Calculated properties

crystal; space group; functional; result
Ge2BiSbTe5; Cm; DFT-PBEsol; mean distance from Te to its 4 nearest neighbours 3.000 Å
Zn8Se2Te3S3; Pm, monoclinic; DFT-PBE; "mean distance from Te to its 4 nearest neighbours 2.616 Å; mean distance from S to its 4 nearest neighbours 2.410 Å"
Zn4Cd4S6TeSe; Fmm2, orthorhombic; DFT-PBE; mean distance from Te to its 4 nearest neighbours 2.700 Å
Zn4Cd2S3TeSe2; Cm, monoclinic; DFT-r2SCAN; "mean distance from Te to its 4 nearest neighbours 2.699 Å; mean distance from Se to its 4 nearest neighbours 2.517 Å"